Calculated properties

monoclinic Hf3SSe3Te2 (Cm), -1.5% uniaxial strain along [010] by HSE06 (remark: doubtful) → calculated bandgap 0.3 eV
cubic MnFe7 (Im-3m) by PBEsol+DMFT → calculated bandgap 0.0 eV
hcp Sn by AM05 → calculated bandgap 0.0 eV [observed: Sn (α): band gap 0.0 eV (300 K, direct)]
TiNi7 (P-6m2) by PBEsol+SOC → calculated bandgap 0.0 eV